clean Ru(0001), surface Ru atom (bonded to 9 Ru, and to C of the adsorbate; level with the adsorbate-free surface's top heavy atom; one of 3 alike) beside reacted AlMe2(OiPr) (split into C4H10AlO (on Ru) and CH3 (on Ru)), coverage 0.99 per nm² by r2SCAN+rVV10 (remark: other products may be lower) -> minimum bond distance r_min(Ru–Ru) 2.59 angstrom, length of the longest ruthenium–ruthenium bond 2.73 angstrom, Ru–C bond length to the adsorbate 2.30 angstrom